Computed values

[r2SCAN+rVV10] Cm AlGa3N4(010) [wurtzite (11-20)] on R-3m CdCN2(01-12): work of separation = 1.02 J/m², shortest distance across = 1.92 Å, interface dipole = 1.45 eV
[r2SCAN+rVV10] P63/mmc NiAs(10-11) on R32 Ni3S2(10-11), fit 3: work of separation = 1.74 J/m², shortest distance across = 2.18 Å, contact potential = 0.0110 eV
[r2SCAN+rVV10] Fm-3m Pt(110) on Pm-3m Ba3SnO(110): work of separation = 2.40 J/m², shortest distance across = 2.65 Å, contact potential = 3.74 eV
[r2SCAN+rVV10] P63/mmc Al5C3N(0001) on P63/mmc K3As(0001): work of separation = 0.274 J/m², shortest distance across = 3.44 Å, interface dipole = 0.448 eV
[r2SCAN+rVV10] I4/mmm K2MgH4(001) on Fm-3m CaTe(100): work of separation = 0.251 J/m², shortest distance across = 2.29 Å, interface dipole = -1.27 eV
[r2SCAN+rVV10] I-42d AgInTe2(001) on C2/c Y2SiO5(10-1): work of separation = 0.633 J/m², shortest distance across = 2.06 Å, interface dipole = 0.330 eV
[r2SCAN+rVV10] F-43m AlP(100) on Pnma SrCaGe(001): work of separation = 1.63 J/m², shortest distance across = 2.32 Å, interface dipole = 2.46 eV
[r2SCAN+rVV10] R-3m PdCoO2(01-15) on Pa-3 MgTe2(100) (remark: this method failed a lab check: work of separation): work of separation = 1.66 J/m²
[r2SCAN+rVV10] P-3m1 Ta2C(0001) on Fm-3m K2SiF6(111) (remark: this method failed a lab check: work of separation): work of separation = 0.243 J/m²
[r2SCAN+rVV10] P63/mmc MnTe(10-12) on Pmn21 Cu2MgSiS4(110): work of separation = 0.417 J/m², shortest distance across = 2.56 Å, interface dipole = -0.230 eV
[r2SCAN+rVV10] P63/mmc Zr(10-10) on R-3m CaCN2(01-12) (remark: this method failed a lab check: work of separation): work of separation = 1.22 J/m²
[r2SCAN+rVV10] P-3m1 Co2AlSi2(01-11) on P-3m1 PtSe2(0001): work of separation = 0.798 J/m², shortest distance across = 2.34 Å, contact potential = -0.280 eV